First-principles data

When orthorhombic TaNbN₂ in Pmm2, no. 25 is calculated with r²SCAN, the DOS within ~0.2 eV of EF is 0.043 states/eV per atom.

We ran GGA-PBEsol on an orthorhombic Nb₂WMo₂(010) slab in Fmm2, no. 42 (4.6 Å film) and found that its DOS within ~0.2 eV of EF is 1.117 states/eV per atom.

When a tetragonal silver indium selenide(100) slab in P4/nmm, no. 129 (3.9 Å film) is calculated with r²SCAN, the DOS within ~0.2 eV of EF is 0.183 states/eV per atom.

When a tetragonal BaAl₄(100) slab in I4/mmm, no. 139 (6.9 Å film) is calculated with r²SCAN (remark: doubtful), the DOS within ~0.2 eV of EF is 0.607 states/eV per atom.

When an alpha-Sr₂VO₄(001) slab (18.8 Å film) is calculated with r²SCAN, the DOS within ~0.2 eV of EF is 0.313 states/eV per atom, the spin polarisation in the vicinity of the Fermi level is 96.63 % and the highest spin moment of any atom is 0.806 μB.

We ran LDA on the (010) surface of HfTiSi2 in P21/m (9.3 Å film) and found that its DOS within ~0.2 eV of EF is 0.500 states/eV per atom.

When a monoclinic TaNb₃V₂C₆(100) slab in C2/m, no. 12 (13.8 Å film) is calculated with vdW-DF-C09, the DOS within ~0.2 eV of EF is 0.456 states/eV per atom.

When the (001) surface of Pt2Mo-type VNi2 in Immm (11.3 Å film) is calculated with PW91, the DOS within ~0.2 eV of EF is 1.200 states/eV per atom.

We ran GGA-PBEsol on an orthorhombic CrFe₂(001) slab in Fmmm, no. 69 (5.9 Å film) (remark: not the ground state) and found that its DOS within ~0.2 eV of EF is 1.222 states/eV per atom, its spin polarisation in the vicinity of the Fermi level is -0.51 % and its highest spin moment of any atom is 1.937 μB.

We ran LDA on a monoclinic PtPdGeSi(010) slab in P2₁/m, no. 11 (5.4 Å film) and found that its DOS within ~0.2 eV of EF is 0.468 states/eV per atom.

We ran r²SCAN on trigonal Si₂GeSn in P3m1, no. 156 (remark: doubtful) and found that its DOS within ~0.2 eV of EF is 0.018 states/eV per atom.

When the (11-20) surface of Al2CS in R3m (10.2 Å film) is calculated with GGA-PBEsol, the DOS within ~0.2 eV of EF is 0.251 states/eV per atom.

We ran GGA-PBE on a tetragonal PtAu(101) slab in P4/mmm, no. 123 (6.4 Å film) and found that its DOS within ~0.2 eV of EF is 1.127 states/eV per atom.

When a rock-salt zirconium nitride(110) slab (11.2 Å film) is calculated with optB88-vdW, the DOS within ~0.2 eV of EF is 0.430 states/eV per atom.

When hexagonal Mn₂BiAs in P6̄m2, no. 187 is calculated with WC, the DOS within ~0.2 eV of EF is 0.565 states/eV per atom, the mean carrier speed at the Fermi energy is 4.002 10⁵ m/s, the spin polarisation in the vicinity of the Fermi level is 4.08 % and the highest spin moment of any atom is 3.065 μB.

We ran GGA-PBE on the (111) surface of bcc Fe in Im-3m (12.2 Å film) and found that its DOS within ~0.2 eV of EF is 1.117 states/eV per atom, its spin polarisation in the vicinity of the Fermi level is 17.64 % and its highest spin moment of any atom is 2.787 μB.

We ran LDA (VWN) on a monoclinic NbW₂Si₆(110) slab in C2/m, no. 12 (8.6 Å film) and found that its DOS within ~0.2 eV of EF is 0.442 states/eV per atom.

When monoclinic TiIrSi₂ in P2₁/m, no. 11 is calculated with GGA-PBEsol, the DOS within ~0.2 eV of EF is 0.536 states/eV per atom.

We ran revPBE on a cubic CsRb₃(110) slab in Fm3̄m, no. 225 (8.0 Å film) (remark: doubtful: the k-mesh, or the interpolation on it, may be too coarse) and found that its DOS within ~0.2 eV of EF is 1.044 states/eV per atom.

When a trigonal FePtNi(112̄0) slab in P3m1, no. 156 (5.3 Å film) is calculated with GGA-PBEsol, the DOS within ~0.2 eV of EF is 1.129 states/eV per atom, the spin polarisation in the vicinity of the Fermi level is -59.99 % and the highest spin moment of any atom is 3.019 μB.

We ran AM05 on a tetragonal BaPtSi₃(100) slab in I4mm, no. 107 (6.6 Å film) and found that its DOS within ~0.2 eV of EF is 0.502 states/eV per atom.

We ran GGA-PBE on the (001) surface of Pd4Se in P-421c (5.6 Å film) and found that its DOS within ~0.2 eV of EF is 0.821 states/eV per atom.

We ran RPBE on the (11-20) surface of HfZrN2 in P-6m2 (9.4 Å film) and found that its DOS within ~0.2 eV of EF is 0.505 states/eV per atom.

We ran GGA-PBE on an orthorhombic W₂Mo(001) slab in Fmmm, no. 69 (13.5 Å film) and found that its DOS within ~0.2 eV of EF is 0.659 states/eV per atom.